First-principles data

orthorhombic CoB(1 1 1) surface (Cmcm), slab: large / r²SCAN / adsorption energy of F by r2SCAN: -0.79 eV
Pr$_3$RhTe$_4$(11-2) surface (Cc) / r2SCAN+rVV10 / surface energy: 0.84 J/m²
monoclinic Mg$_{4}$Li$_{3}$NaSb$_{4}$O$_{16}$ (C2) / G0W0 from r2SCAN / calculated excess of the least direct gap over the band gap by G0W0, before the exciton: 0.02 eV
tetragonal Al$_{2}$GaInSb$_{4}$ (I$\bar{4}$2m) / r²SCAN / bulk modulus: 52 GPa
tetragonal HfPb$_{2}$O$_{4}$ (P4$_{2}$/mbc) / r²SCAN / density: 8.63 g/cm³ / energy above competing phases: 16 meV/atom / cohesive energy: 5.66 eV/atom
LaAl44Si15 (P4/m) / r²SCAN / formation energy: 0.15 eV per atom
orthorhombic PdCaAs(1 0 1) surface (Pnma) / r²SCAN (remark: on (101), next to Pd) / barrier to splitting adsorbed H2 in r2SCAN: 0.24 eV / energy of H2's fragments side by side in r2SCAN: -0.16 eV / transition-state energy for splitting H2 in r2SCAN: 0.13 eV
KTaTeO6 (P41) / HSE / calculated band gap: 3.91 eV
tetragonal PdTa$_{2}$ (P4/nmm) / r²SCAN / volume: 16.9 Å³ per atom
rhombohedral Hg$_{2}$Zr$_{3}$CN (R3m) / r²SCAN / calculated band gap: 0.00 eV
orthorhombic VKO$_{3}$ (Pbcm) / r²SCAN / shear modulus: 12 GPa / Young's modulus: 31 GPa
orthorhombic PtCs$_{4}$Te (Pmn2$_{1}$) / r2SCAN+rVV10 / formation energy: -0.66 eV per atom
monoclinic MoSn$_{7}$Cd$_{8}$Cu$_{16}$Te$_{24}$Se$_{7}$F (Cm) / r2SCAN+rVV10 / shear modulus: 18 GPa / Young's modulus: 47 GPa
spinel CdGa2O4 (Fd-3m), interstitial H / derived from HSE06, and from a hydrogen-like model (on r2SCAN's band mass), and from the study of a defect (r2SCAN, against HSE06's band edges) / formation energy of H⁺ at hydrogen's donor level: 1.97 eV
rhombohedral ScRbTe$_{2}$ (R$\bar{3}$m), neutral Te monovacancy / r2SCAN+rVV10 / energy of a vacancy of the most electronegative element: 3.93 eV / change of the net moment by a vacancy: 1.48 μB
pyrochlore Ti$_{2}$Y$_{2}$O$_{7}$, neutral O monovacancy / r²SCAN / change of the net moment by a vacancy: 0.00 μB
tetragonal ZrCoSe (P4/nmm) / r2SCAN+rVV10 (remark: the magnetic order is undecided) / largest atomic moment: 1.65 μB / magnetisation: 0.20 T / size of the spin polarisation at Fermi level: 17 % / lead of parallel spins over the best other order: 0.0 meV per magnetic atom
Mg4TiN4 (Cmcm), (011) surface / r²SCAN / surface energy: 1.63 J/m²
monoclinic BiPb$_{2}$TlLi$_{8}$O$_{12}$ (C2) / G0W0 with spin-orbit coupling / calculated band gap: 3.31 eV
rhombohedral In$_{3}$TlGe$_{4}$O$_{14}$ (R$\bar{3}$m) / HSE / calculated band gap: 2.48 eV
monoclinic PdNi$_{5}$TaTe$_{2}$ (C2/m) / r²SCAN / density: 9.82 g/cm³ / energy above competing phases: 25 meV/atom / cohesive energy: 4.69 eV/atom / states at Fermi level: 0.45 per eV per atom
trigonal AlBe$_{3}$CuO$_{5}$(01$\bar{1}$1) surface (P3m1) / r²SCAN (remark: may be polar) / surface energy: 1.65 J/m²
monoclinic W$_{3}$SeS$_{5}$ (Cc) / r2SCAN+rVV10 / formation energy: -0.86 eV per atom
tetragonal Pt$_{7}$Si$_{2}$Bi(0 0 1) surface (I4/mmm) / r²SCAN / surface energy: 0.99 J/m²